Simulation summary

Task: estimate the DFT (LDA) result for a cubic MnNi2Al(110) slab (space group Fm-3m, cubic) (t_film = 8.1 Å) (remark: doubtful: it includes the strain energy of another functional's geometry).
Answer: surface energy 2.38 J/m²

Task: estimate the DFT-PBEsol result for a gallium dopant on a cobalt site (GaCo) (site 3 of 3) in orthorhombic Co3NiB2 (space group Cmmm, orthorhombic) (1-in-18 replacement).
Answer: substitution energy 0.13 eV

Q: What does DFT-r2SCAN give for trigonal HfMoSi2C4 (space group P3m1, trigonal)?
A: The density of states within about 0.4 eV of the Fermi level is 0.243 states/eV per atom.

Q: What does DFT-PBE give for the (010) surface of BaPSe3 (space group P21/c) (12.2 Å film)?
A: The work function is 4.30 eV.

Q: What does DFT-PBEsol give for a (001) thin film of SnGeO4 (~8 Å thick ({101} of the parent tetragonal lattice), outermost O replaced by S)?
A: The electron affinity is 5.77 eV.

Q: What does HSE06@PBE give for monoclinic K8Sn3SiO12 (space group Pm, monoclinic)?
A: The computed band gap is 3.93 eV.

Q: What does DFT-PBE give for the (111) surface of alpha′-Ag3In (space group Pm-3m) (7.3 Å film)?
A: The surface energy is 0.60 J/m².

Task: estimate the DFT-PBEsol result for rhombohedral MgZnSe2 (space group R3m, rhombohedral).
Answer: mean electron effective mass 0.13 electron masses

Task: estimate the HSE06@PBE result for an orthorhombic Li2TaNbO6(010) slab (space group Amm2, orthorhombic) (t_film = 9.8 Å).
Answer: computed band gap 5.10 eV

Q: What does vdW-DF2 give for a neutral oxygen self-interstitial (O(i)) in alpha-silver gallium oxide (space group R-3m, rhombohedral) (supercell of 28 atoms)?
A: The net spin moment of the cell is 2 μB and the largest spin moment on one atom is 0.674 μB.

Q: What does DFT-PBE give for the (001) surface of rock-salt ScN (space group Fm-3m) (13.5 Å film)?
A: The electron affinity is 3.56 eV.

Task: estimate the PBE+D3(BJ) result for As substituting for Se (site 5 of 6) in TaWSSe3 (space group Pm) (8.33% As).
Answer: density of states within about 0.4 eV of the Fermi level 0.392 states/eV per atom

Task: estimate the PET-OMat-S (machine-learned potential) result for the (110) surface of elpasolite Cs2KScCl6 (space group Fm-3m) (7.8 Å film).
Answer: surface energy 0.15 J/m²

Q: What does rSCAN give for a tetragonal GeTiO4(100) slab (space group P-421m, tetragonal) (t_film = 9.1 Å) (remark: doubtful: it includes the strain energy of another functional's geometry)?
A: The surface energy is 1.03 J/m².

Q: What does DFT-PBE give for a monoclinic CoNiGeSi(100) slab (space group P21, monoclinic) (t_film = 4.6 Å)?
A: The work function is 4.59 eV.

Q: What does DFT-PBE give for triclinic MgZn3Ge2Si2N8 (space group P1, triclinic)?
A: The volume is 11.2 Å³ per atom.

Task: estimate the DFT-r2SCAN result for B2 AlIr (space group Pm-3m) (remark: doubtful).
Answer: density of states within about 0.4 eV of the Fermi level 0.234 states/eV per atom

Task: estimate the LDA (VWN) result for the (100) surface of ε-HfH2 (space group I4/mmm) (6.9 Å film) (remark: doubtful: it includes the strain energy of another functional's geometry).
Answer: surface energy 2.22 J/m²

Q: What does DFT-PBEsol give for orthorhombic Al6As2PSb3 (space group Pmm2, orthorhombic)?
A: The mean electron effective mass is 0.29 electron masses.

Task: estimate the DFT-PBEsol result for an ilmenite cadmium titanate(10-11) slab (space group R-3, rhombohedral) (t_film = 17.4 Å).
Answer: ionization potential 6.26 eV

Task: estimate the DFT (LDA) result for a nanosheet of β-gallium selenide (space group P63/mmc, hexagonal) (thickness of 3 layers).
Answer: electron affinity 4.20 eV
Experiment gives GaSe (phase not stated) an electron affinity of 3.35 eV.

Task: estimate the DFT-PBE result for a neutral Nb vacancy in Nb3Rh (space group Pm-3n) (32-atom cell, Rh-rich).
Answer: formation energy 2.54 eV

Task: estimate the rev-vdW-DF2 result for a nanosheet of trigonal Sc2Ge2Se5 (space group P-3m1, trigonal) (layer count 1).
Answer: electron affinity 5.08 eV

Task: estimate the PET-OMat-S (machine-learned potential) result for Cr substituting for W in WMoSe4 (space group P-6m2) (under +2.4% of biaxial strain in the (0001) plane, 1 in 4) (remark: doubtful: it includes the strain energy of another functional's geometry).
Answer: substitution energy 0.33 eV

Task: estimate the DFT-PBEsol result for a (010) thin film of strontium chloride (thickness ≈ 13 Å, I substituted for the outermost Cl).
Answer: electron affinity 2.85 eV

Q: What does DFT (LDA) give for an arsenic dopant on a sulfur site (AsS) in a sheet of tungsten disulfide (1-in-24 replacement) (remark: doubtful)?
A: The work function is 6.09 eV.

Task: estimate the PET-OMat-S (machine-learned potential) result for a monoclinic TaW2Mo2(100) slab (space group C2/m, monoclinic) (t_film = 19.4 Å).
Answer: surface energy 3.42 J/m²

Task: estimate the MACE-MPA-0+D3(BJ) (machine-learned potential) result for the neutral oxygen vacancy (VO) (site 1 of 6) in trigonal CdZn2O3 (space group P3m1, trigonal) (36-atom simulation cell, with respect to the elemental phases).
Answer: formation energy 2.48 eV

Q: What does DFT-r2SCAN give for a (111) thin film of gold (around 12 Å in thickness)?
A: The density of states within about 0.2 eV of the Fermi level is 0.282 states/eV per atom.

Q: What does DFT-PBEsol give for hexagonal YGa2 (space group P6/mmm, hexagonal)?
A: The density of states within about 0.2 eV of the Fermi level is 0.421 states/eV per atom and the mean Fermi velocity is 6.373 10⁵ m/s.

Task: estimate the PET-MAD-S 1.6 (machine-learned potential) result for tetragonal rubidium tetrachloroplatinate (space group P4/mmm, tetragonal).
Answer: volume 32.1 Å³ per atom

Task: estimate the DFT-PBEsol result for a neutral P vacancy in InAlPAs (space group P3m1) (36-atom cell).
Answer: mean outward shift of the defect site's first shell of neighbours -0.190 Å and largest shift of a host atom 1.044 Å